Calculated properties

Formula, Method, Remark, Log10 of an upper bound on the high-pressure rate constant in s⁻¹ (200 °C), Log10 of an upper bound on the high-pressure rate constant in s⁻¹ (300 °C), Log10 of an upper bound on the high-pressure rate constant in s⁻¹ (400 °C)
gas-phase reaction YCp2(CF3) → YCp2 + CF3, a collision-limit estimate on ωB97M-V//PBE0-D3(BJ), not checked against measurements, -23.3, -15.9, -10.8